DFT results

crystal & case & method & remark & thermodynamically stable charge state with E_F at the valence band maximum of amorphous ZrO2 [e] & charge state of lowest formation energy at the conduction band minimum of amorphous ZrO2 [e] \\
\hline
oxygen vacancy (V_O) close to the interface between amorphous ZrO2 and amorphous Al2O3 & 0.5 Å from interface 2 in a-Al2O3, coordinated by 2 Al and 1 Zr & HSE06 & one site in one model; shallow levels aren't counted; a nearby site is lower; a lower state of another sort isn't counted; a lower structure may be missing & 2 & 0.00 \\
oxygen vacancy (V_O) close to the interface between amorphous ZrO2 and amorphous SiO2 & a-ZrO2 side, 5.6 Å from interface 1, site with 3 Zr nearest neighbors & r2SCAN & one site in one model; shallow levels aren't counted; a lower structure may be missing & 2 & 0.00 \\